Computed values

When Ti(0001) deposited on ZrSi(210) is calculated with r2SCAN+rVV10, the spacing is 1.93 Å.